Compound & Symmetry & Case & Method & Result & measured \\
\hline
SrAu$_{2}$SnSe$_{4}$ (010) & I222 & 11.8 Å thin film & HSE06 hybrid DFT & calculated min. direct gap 1.916 eV & - \\
lithium cadmium borate (LiCdBO$_{3}$) & P$\bar{1}$ & - & HSEsol & calculated min. direct gap 4.182 eV & - \\
ordered Cd$_{0.8}$Zn$_{0.2}$S$_{0.8}$Se$_{0.2}$ (11$\bar{2}$0) & R3m & 6.1 Å thin film & DFT-LDA & calculated min. direct gap 1.650 eV & - \\
Ba$_{3}$NF$_{3}$ (010) & P2$_{1}$/m & 4.0 Å thin film & HSE06 hybrid DFT & calculated min. direct gap 1.684 eV & - \\
Ag2SnS2Se & Cmc21 & (100) surface, 6.1 Å film & DFT (PBEsol) & calculated min. direct gap 1.421 eV & - \\
hexagonal lanthana (10$\bar{1}$1) & P$\bar{3}$m1 & 8.9 Å thin film & HSE06 hybrid DFT & calculated min. direct gap 2.128 eV & La2O3 (C-form, Ia-3): optical gap = 5.6 eV (film, onset of strong absorption, UV absorption edge) \\
La$_{2}$YCu$_{3}$O$_{6}$ (110) & C2/m & 3.6 Å thin film & HSE06 hybrid DFT & calculated min. direct gap 3.286 eV & - \\
In$_{2}$Ga$_{4}$Te$_{3}$S$_{3}$ & Cm & nanosheet, 1 layer thick & HSE06+D3(BJ) & calculated min. direct gap 2.237 eV; hole effective mass m$_{h}$* harmonically averaged over directions 0.270 m₀ & - \\
SrBeSbH & P3m1 & (11-20) surface, 4.2 Å film & HISS+SOC & calculated min. direct gap 2.431 eV & - \\
Rb2HgGeSe4 & I-4 & (100) surface, 3.9 Å film & HSE06 hybrid DFT & calculated min. direct gap 2.326 eV & - \\
Hf4Se5Te3 & Pm & sheet, 2 layers & N12-SX & calculated min. direct gap 0.571 eV & - \\
germanium(II) oxide (GeO) & Imm2 & - & rVV10 & calculated min. direct gap 2.414 eV & - \\
ordered Ga$_{0.4}$Al$_{0.6}$P (100) & C2 & 4.3 Å thin film & GW (G0W0@r2SCAN) & calculated min. direct gap 2.513 eV & - \\
PbZnTe2 & R3m & - & HSE06+D3 & calculated min. direct gap 1.287 eV & - \\
CuHg$_{2}$BS$_{4}$ & I$\bar{4}$ & - & HSE06 hybrid DFT & calculated min. direct gap 1.251 eV & - \\
SrThCl6 & R-3 & (10-10) surface, 5.9 Å film & HSE06 hybrid DFT & calculated min. direct gap 5.881 eV & - \\